Q: What does GGA-PBEsol give for a (010) slab of monoclinic In3GaN4 (space group #8) (5.2 Å film)?
A: The electron affinity is 4.82 eV.

Q: What does GGA-PBEsol give for orthorhombic titanium orthosilicate (TiSiO4) (space group #65) (remark: doubtful)?
A: The mean electronic relative permittivity is 5.715 and the long-wavelength refractive index (mean over directions) is 2.391.

Task: estimate the MACE-MPA-0+D3(BJ) (machine-learned potential) result for InAlGa2O6 (space group R3).
Answer: energy of formation -2.27 eV/atom

Task: estimate the revTPSS result for a neutral C interstitial in HfSi4C5 (space group I-4) (40-atom cell, from the pure elements) (remark: doubtful: it includes the strain energy of another functional's geometry).
Answer: defect formation energy 4.10 eV

Task: estimate the GGA-PBE result for the As_P defect in gallium monophosphide (GaP) (1 in 16).
Answer: substitution energy 0.20 eV

Task: estimate the GGA-PBEsol result for a (100) slab of tetragonal Zr2Ni2In (space group #127) (10.7 Å film).
Answer: surface energy 2.13 J/m2

Q: What does GGA-PBE give for a (100) slab of tetragonal hafnium(IV) oxide (HfO2) (space group #137) (10.8 Å film) (remark: doubtful: the cells may differ in a second way, such as a distortion that only some of them made, so their differences needn't come from the stated change)?
A: The mean distance to the nearest neighbour is 2.030 Å, the distance between the film's outermost nuclei is 9.388 Å and the shortest distance between two atoms is 2.005 Å.

Q: What does GGA-PBE give for orthorhombic lanthanum aluminium oxide (LaAlO3) (space group #74)?
A: The energy of formation is -3.32 eV/atom.
Experiment gives LaAlO3 (perovskite, R-3c) a formation enthalpy of -1801.6 kJ/mol (298 K).